Compound; System; Theory; Remark; Result
CH3OH* → CH2OH* + H* on ethylbenzene-precovered Ru(10-15) (1.8 molecules/nm²); 1.69 nm² cell, PhEt: ethylbenzene; harmonic transition-state theory on r²SCAN+rVV10//rev-vdW-DF2; the same calculation in rev-vdW-DF2 missed its lab check on clean surfaces' barriers; "log10 of the forward rate constant in s⁻¹ (200 °C) 8.5; log10 of the forward rate constant in s⁻¹ (300 °C) 9.1; log10 of the forward rate constant in s⁻¹ (400 °C) 9.6; log10 of the backward rate constant in s⁻¹ (300 °C, per site at unit coverages) 4.8"
O3* dissociation to O2* + O* on O/Rh(111) with an initial coverage of 9.9 O atoms/nm²; 1.01 nm² cell; harmonic transition-state theory on optB88-vdW//rev-vdW-DF2; "the same calculation in rev-vdW-DF2 missed its lab check on clean surfaces' barriers; the layer rearranges into a higher form than its reference, and a lower one may exist; it may split as it lands; the saddle has no imaginary mode on a rigid slab; the search may have missed a lower arrangement of the layer"; "log10 of the forward rate constant in s⁻¹ (200 °C) 10.9; log10 of the forward rate constant in s⁻¹ (300 °C) 11.2; log10 of the forward rate constant in s⁻¹ (400 °C) 11.4"
surface reaction CH3C(O)CHO_ads → CH3C(CH)O_ads + O_ads on single-crystal Cu(111); -; harmonic transition-state theory on r²SCAN+rVV10//rev-vdW-DF2; the same calculation in rev-vdW-DF2 missed its lab check on barriers; "log10 of the forward rate constant in s⁻¹ (200 °C) -2.7; log10 of the forward rate constant in s⁻¹ (300 °C) 0.1; log10 of the forward rate constant in s⁻¹ (400 °C) 2.0; log10 of the backward rate constant in s⁻¹ (300 °C, per site at unit coverages) 0.9; log10 of the reaction probability per collision from the gas (300 °C) -4.3"
ALD surface step N2H4* + O* → NH2NH* + OH* on Mo(110) with 6.2 nm⁻² of preadsorbed O; 1.12 nm² cell; harmonic transition-state theory on rev-vdW-DF2; this method missed its lab check on clean surfaces' barriers; "log10 of the forward rate constant in s⁻¹ (200 °C, per site at unit coverages) 5.7; log10 of the forward rate constant in s⁻¹ (300 °C, per site at unit coverages) 7.0; log10 of the forward rate constant in s⁻¹ (400 °C, per site at unit coverages) 7.8; log10 of the backward rate constant in s⁻¹ (300 °C, per site at unit coverages) 2.1"
the reaction Ir(hfac)(CO)* → Ir(CO)* + hfac* on Ir(211); hfac: hexafluoroacetylacetonate; harmonic transition-state theory on r²SCAN+rVV10//rev-vdW-DF2; "the same calculation in rev-vdW-DF2 missed its lab check on barriers; no saddle was found on the path"; "log10 of the forward rate constant in s⁻¹ (200 °C) 10.8; log10 of the forward rate constant in s⁻¹ (300 °C) 11.4; log10 of the forward rate constant in s⁻¹ (400 °C) 11.9; log10 of the backward rate constant in s⁻¹ (300 °C, per site at unit coverages) 8.2"